DFT results

Q: What does r2SCAN+rVV10 give for ordered CdSe0.25S0.75 in No. 215?
A: The density is 5.02 g/cm³, the energy above competing phases is 6 meV/atom and the cohesive energy is 2.92 eV/atom.

Q: What does HSE06 give for Dy3O4F in R-3m (remark: 4f levels left out)?
A: The computed least direct gap is 6.24 eV.

Task: estimate the PBEsol result for the (10-11) surface of Mo4N2H in R3m.
Answer: surface energy 2.76 J/m²

Q: What does HSE06 give for Ag2MgGeSe4 in I-42m?
A: The computed least direct gap is 1.19 eV, the density is 5.00 g/cm³ and the energy above competing phases is 14 meV/atom.

Task: estimate the r2SCAN+rVV10 result for the (10-14) surface of CaGe3Te4 in R3m.
Answer: surface energy 0.50 J/m²

Task: estimate the HSE06 result for K2ZnSn in No. 63.
Answer: net magnetic moment 0.00 μB per atom

Q: What does r2SCAN+rVV10 give for chalcopyrite AgAlSe2 in I-42d?
A: The formation energy is -0.71 eV per atom.

Q: What does HSE06 give for BeS2 in No. 113?
A: The volume is 20.7 Å³ per atom.